At the DFT (r2SCAN) level, an O atom (bonded to 3 Ga and 1 Zn; to 2 Ga and 2 Zn without the defect; 3.82 Å from the defect) at an O vacancy (charge 0; the missing O was bonded to 2 Ga and 2 Zn; nearest metals Zn at 2.1 Å, Ga at 2.2 Å, Ga at 2.2 Å, Zn at 2.3 Å and Ga at 3.5 Å) in amorphous GaZnO_x (Ga/Zn = 2/1) (remark: such values missed their lab check; a learned potential made the glass) shows a C_Q (e²qQ/h) of ¹⁷O of -2.50 MHz and an electric field gradient asymmetry parameter of 0.64.
According to LAK on r2SCAN geometries, an O atom (bonded to 2 In and 2 Zn; 4.00 Å from the defect) at interstitial H (charge -1; as H on metal; nearest metals Zn at 2.0 Å, In at 2.0 Å, Zn at 2.0 Å, Zn at 2.3 Å and Zn at 3.1 Å) in amorphous InZnO_x (In/Zn = 2/1) (remark: such values missed their lab check; a learned potential made the glass; it may ionize in a larger cell; usually not the lowest form at this charge; the sign means little, as η is near 1) has a C_Q (e²qQ/h) of ¹⁷O of 1.74 MHz.
According to DFT (r2SCAN), an O atom (bonded to 1 In, 1 Ga and 1 Zn; 2.97 Å from the defect) at an O vacancy (charge +2; the missing O was bonded to 1 In, 1 Ga and 2 Zn; nearest metals Zn at 1.9 Å, Ga at 2.2 Å, In at 2.6 Å, Zn at 2.7 Å and Zn at 3.0 Å) in amorphous InGaZnO4 of low density (4.75 g/cm³) (remark: such values missed their lab check; a learned potential made the glass; includes a lasting rearrangement of the glass) has a C_Q (e²qQ/h) of ¹⁷O of 5.08 MHz and an electric field gradient asymmetry parameter of 0.21.
According to HSE06 on r2SCAN geometries, an O atom (bonded to 4 In; 2.61 Å from the defect) at interstitial H (charge +1; as a hydroxyl; nearest metals Zn at 2.4 Å, In at 2.6 Å, In at 2.7 Å, In at 3.0 Å and In at 3.1 Å) in amorphous InZnO_x (In/Zn = 5/1) (remark: such values missed their lab check; a learned potential made the glass) has a C_Q (e²qQ/h) of ¹⁷O of 3.74 MHz.
According to HSE06 on r2SCAN geometries, an O atom (bonded to 3 In and 1 Ga; 3.43 Å from the defect) at an O vacancy holding one H (charge +1; as H on metal; the missing O was bonded to 4 In; nearest metals In at 2.2 Å, In at 2.2 Å, In at 2.5 Å, In at 2.6 Å and Ga at 3.6 Å) in amorphous InGaO_x (In/Ga = 2/1) (remark: such values missed their lab check; a learned potential made the glass) has a C_Q (e²qQ/h) of ¹⁷O of -2.42 MHz.
At the HSE06 on r2SCAN geometries level, an O atom (neighbours Ga at 1.85 Å (which has 4 O), Ga at 1.93 Å (5 O), Ga at 1.93 Å (5 O); 3.09 Å from the defect) at an O vacancy (charge 0; the missing O was bonded to 3 Ga; nearest metals Ga at 1.6 Å, Ga at 1.7 Å, Ga at 2.3 Å, Ga at 2.9 Å and Ga at 3.1 Å) in amorphous InGaO_x (In/Ga = 1/2) (remark: such values missed their lab check; a learned potential made the glass) shows a C_Q (e²qQ/h) of ¹⁷O of 5.66 MHz and an electric field gradient asymmetry parameter of 0.77.
According to LAK on r2SCAN geometries, an O atom (bonded to 1 Ga and 2 Zn; 3.87 Å from the defect) at an O vacancy holding two H (charge +2; as one H on metal and a hydroxyl; the missing O was bonded to 2 Ga and 1 Zn; nearest metals Ga at 1.7 Å, Ga at 1.9 Å, Zn at 2.3 Å, Zn at 2.7 Å and Ga at 3.4 Å) in amorphous GaZnO_x (Ga/Zn = 1/1) (remark: such values missed their lab check; a learned potential made the glass) has a C_Q (e²qQ/h) of ¹⁷O of 4.64 MHz.
At the DFT (r2SCAN) level, an O atom (bonded to 3 In and 1 Zn; 2.96 Å from the defect) at an O vacancy (charge 0; the missing O was bonded to 1 Ga and 2 Zn; nearest metals Ga at 1.4 Å, Zn at 1.5 Å, Zn at 2.1 Å, Zn at 3.1 Å and In at 3.5 Å) in amorphous oxide with a metal composition of In:Ga:Zn = 2:1:3 (remark: such values missed their lab check; a learned potential made the glass; the sign means little, as η is near 1) shows a C_Q (e²qQ/h) of ¹⁷O of 3.14 MHz and an electric field gradient asymmetry parameter of 0.92.
At the DFT (r2SCAN) level, an O atom (bonded to 4 In; 2.66 Å from the defect) at an O vacancy holding one H (charge +1; as H on metal; the missing O was bonded to 4 In; nearest metals In at 1.9 Å, In at 2.3 Å, In at 2.6 Å, In at 2.8 Å and In at 3.3 Å) in amorphous InGaO_x (In/Ga = 3/1) (remark: such values missed their lab check; a learned potential made the glass; the sign means little, as η is near 1) shows a C_Q (e²qQ/h) of ¹⁷O of 0.95 MHz and an electric field gradient asymmetry parameter of 0.96.
According to HSE06 on r2SCAN geometries, an O atom (bonded to 1 In and 2 Ga; 3.41 Å from the defect) at an O vacancy (charge 0; the missing O was bonded to 3 Ga; nearest metals Ga at 1.4 Å, Ga at 1.9 Å, Ga at 2.3 Å, In at 3.4 Å and Ga at 3.7 Å) in amorphous InGaO_x (In/Ga = 1/1) (remark: such values missed their lab check; a learned potential made the glass) has a C_Q (e²qQ/h) of ¹⁷O of 6.16 MHz.
At the HSE06 on r2SCAN geometries level, an O atom (bonded to 1 In and 2 Ga at 1.85 to 2.16 Å) in amorphous oxide with a metal composition of In:Ga:Zn = 3:1:1 (defect-free, quenched sample 8) (remark: such values missed their lab check; a learned potential made the glass) shows a C_Q (e²qQ/h) of ¹⁷O of 6.57 MHz.
At the HSE06 on r2SCAN geometries level, an O atom (bonded to 2 Ga and 1 Zn; 3.39 Å from the defect) at an O vacancy (charge 0; the missing O was bonded to 1 In, 2 Ga and 1 Zn; nearest metals Ga at 1.5 Å, Zn at 1.7 Å, Ga at 2.3 Å, In at 2.3 Å and Ga at 3.5 Å) in amorphous oxide with a metal composition of In:Ga:Zn = 1:4:1 (remark: such values missed their lab check; a learned potential made the glass) shows a C_Q (e²qQ/h) of ¹⁷O of 4.13 MHz.
At the DFT (r2SCAN) level, an O atom (bonded to 2 In and 2 Zn at 1.94 to 2.17 Å) in amorphous oxide with a metal composition of In:Ga:Zn = 2:1:2 (defect-free, quenched sample 5) (remark: such values missed their lab check; a learned potential made the glass) shows a C_Q (e²qQ/h) of ¹⁷O of -1.90 MHz and an electric field gradient asymmetry parameter of 0.34.
At the DFT (r2SCAN) level, an O atom (bonded to 2 In and 1 Ga; 3.02 Å from the defect) at an O vacancy holding two H (charge 0; as two H on metals; the missing O was bonded to 3 In and 1 Zn; nearest metals In at 2.2 Å, Zn at 2.2 Å, In at 2.3 Å, In at 2.5 Å and Ga at 3.2 Å) in amorphous oxide with a metal composition of In:Ga:Zn = 4:1:1 (remark: such values missed their lab check; a learned potential made the glass) shows a C_Q (e²qQ/h) of ¹⁷O of 4.49 MHz and an electric field gradient asymmetry parameter of 0.33.
According to LAK on r2SCAN geometries, an O atom (bonded to 2 In, 1 Ga and 1 Zn; 3.86 Å from the defect) at interstitial H (charge +1; as a hydroxyl; nearest metals Ga at 2.4 Å, Ga at 2.6 Å, Ga at 2.6 Å, In at 2.6 Å and In at 2.9 Å) in amorphous oxide with a metal composition of In:Ga:Zn = 3:2:1 (remark: such values missed their lab check; a learned potential made the glass; the sign means little, as η is near 1) has a C_Q (e²qQ/h) of ¹⁷O of 2.30 MHz.
At the HSE06 on r2SCAN geometries level, an O atom (bonded to 2 In and 2 Ga; 2.64 Å from the defect) at interstitial H (charge +1; as a hydroxyl; nearest metals Ga at 2.3 Å, Ga at 2.5 Å, Ga at 2.5 Å, Ga at 2.7 Å and Ga at 3.2 Å) in amorphous InGaO_x (In/Ga = 1/5) (remark: such values missed their lab check; a learned potential made the glass) shows a C_Q (e²qQ/h) of ¹⁷O of -2.73 MHz.